First-principles data

Task: estimate the DFT-r2SCAN result for substitutional phosphorus on the sulfur site (PS) in ordered Hg0.5Zn0.5S in P-4m2 (1 out of 16).
Answer: substitution energy 1.9 eV

Q: What does SG4 give for an atomically thin sheet of Sc2PTe2?
A: The D(E) averaged from about 0.4 eV below to about 0.4 eV above EF is 0.497 states/eV per atom.

Task: estimate the r2SCAN+SOC result for the neutral bromine vacancy (VBr) in WTl2Cl4Br2 in C2/m (36-site supercell).
Answer: D(E) averaged from about 0.4 eV below to about 0.4 eV above EF 0.709 states/eV per atom

Q: What does HSE12s give for substitutional niobium on the silicon site (NbSi) in Hf3Si2 in P4/mbm (1 out of 12)?
A: The D(E) averaged from about 0.4 eV below to about 0.4 eV above EF is 0.494 states/eV per atom.

Q: What does DFT-r2SCAN give for InScO in R-3m?
A: The mean atomic volume is 18 Å³/atom.

Task: estimate the r2SCAN+rVV10 result for Sn substituting for Se in α-GeSe in Pnma (1 in 16).
Answer: cell length a 11.03 Å, cell length b 3.810 Å, unit-cell parameter c 4.536 Å, average distance from the dopant site to its 3 nearest neighbors 2.721 Å and volume change per atom 0.093 %

Q: What does DFT (LDA) give for a thin (11-20)-oriented layer of InAu2Y (around 9 Å in thickness, indices relative to the ordered structure's axes)?
A: The D(E) averaged from about 0.2 eV below to about 0.2 eV above EF is 0.656 states/eV per atom.

Task: estimate the PBEsol+DMFT result for the (11-20) surface of KLiRhF6 in P312 (7.8 Å film).
Answer: largest lasting magnetic moment of any d shell in the paramagnetic regime 0.919 Bohr magnetons and maximum equal-time d-shell moment 1.357 Bohr magnetons

Task: estimate the PET-MAD-S 1.6 (machine-learned potential) result for PtPd5 in C2/m.
Answer: ΔHf 0.0 eV atom⁻¹

Task: estimate the PET-OMAD-S (machine-learned potential) result for the (100) surface of SbTeSe in C2/m (6.3 Å film).
Answer: surface formation energy 0.2 J/m^2

Task: estimate the rVV10 result for Ti2Mo3S10 in Cm.
Answer: ΔHf -1.1 eV atom⁻¹

Task: estimate the rev-vdW-DF2 result for the (100) facet of PdRh2La2 in P4/mbm (11.0 Å thin film) (remark: doubtful: it includes the strain energy of another functional's geometry).
Answer: surface formation energy 1.3 J/m^2